DFT results

We ran DFT-PBEsol on CdB2PbO6 [R-3] and found that its static permittivity is 12.3.
We ran mBEEF on InHf2Ti [P4/mmm] and found that its volume is 20.2 Å³ per atom.
When Cs3AuCl2 [I4/mmm] is calculated with WC (remark: doubtful: it includes the strain energy of another functional's geometry), the energy of formation is -1.39 eV per atom.
As measured, Cd0.4Zn0.6Te (alloy, zinc blende, F-43m) has an optical gap of 1.7 eV (film, direct; thermally evaporated, annealed at 400 C in Ar, UV-VIS-NIR spectroscopy). When ordered Cd0.4Zn0.6Te [I-4m2] (at the lattice parameters of Mg2Zn3Te5) is calculated with B3PW91, the calculated smallest direct gap is 2.164 eV.